First-principles data

| formula | space group | system | theory | remark | formation energy with Fermi level in mid gap [eV] |
|---|---|---|---|---|---|
| Ba2BiSbO6 | C2/m | Sm on Bi's site, in the growth that favours it most | r2SCAN with HSE06 band edges | - | 0.08 |
| B1 Bi1 S4 Sn1 | P2_1 | Sn on the Bi site (Sn_Bi), in the growth that favours it most | r2SCAN+rVV10 with HSE06 band edges | further charges may be stable | 0.09 |
| Ge1 Te4 Y4 | C2/m | Te vacancy (V_Te), site 4i at 0.4 0 0.6, in the growth that favours it most | r2SCAN+rVV10 with HSE06 band edges | further charges may be stable | 1.74 |
| Cu2 Mg1 S1 Si1 Te3 | Cm | N incorporated on the Te sublattice (N_Te), site 4b at 0.13 0.24 0.74, in the growth that favours it most | r2SCAN+rVV10 with HSE06 band edges | further charges may be stable | 2.55 |
| hafnium titanate | P2/c | F incorporated on the O sublattice (F_O), site 4g at 0.24 0.08 0.59, in the growth that favours it most | r2SCAN with HSE06 band edges | further charges may be stable | -1.12 |
| Cd4 Se1 Te3 | R3m | interstitial H atom (H_i), in the growth that favours it most | r2SCAN+rVV10 with HSE06 band edges | - | 1.59 |
| Cu2 Hg1 S3 Se1 Sn1 | Cm | S on the Se site (S_Se), in the growth that favours it most | r2SCAN with HSE06 band edges | Its formation energy is below zero at every Fermi level, so either the crystal takes up this defect in bulk, or a competing phase that would limit it isn't listed | -0.13 |
| Ga1 Mg2 N4 Sb1 | Pmn2_1 | Ga vacancy (V_Ga), in equilibrium with the phases into which the crystal would decompose | r2SCAN with HSE06 band edges | further charges may be stable | 4.69 |
| As1 I6 Mg1 Rb1 | P312 | I vacancy (V_I), in equilibrium with the phases into which the crystal would decompose | r2SCAN+rVV10 with HSE06 band edges | - | 1.16 |
| Cu2HgSiTe2Se2 | C2 | Te vacancy, in the growth that favours it most | r2SCAN+rVV10 with HSE06 band edges | - | 1.47 |
| Al1 Ge1 P1 | P3m1 | Ge vacancy (V_Ge), site 1c at 2/3 1/3 0.65, in the growth that favours it most | r2SCAN with HSE06 band edges | further charges may be stable | 2.20 |
| AgZn3InS5 | P1 | N on S's site, site 1a at 0.86 0.13 0.4, in the growth that favours it most | r2SCAN with HSE06 band edges | - | 3.07 |
| silver permanganate | P2_1/c | O self-interstitial (O_i), in equilibrium with the phases into which the crystal would decompose | r2SCAN with HSE06 band edges | - | 1.54 |
| As1 Cs1 Se2 | Pbca | As on the Se site (As_Se), site 8c at 0.02 0.63 0.72, in the growth that favours it most | r2SCAN+rVV10 with HSE06 band edges | - | 0.78 |
| Ca2Ge | Pnma | C on Ge's site, in the growth that favours it most | r2SCAN with HSE06 band edges | - | 1.70 |
| Ag2 B1 Ga1 Se4 | I-4 | Ga on the Ag site (Ga_Ag), site 2a at 0 0 0, in the growth that favours it most | r2SCAN with HSE06 band edges | further charges may be stable | 2.41 |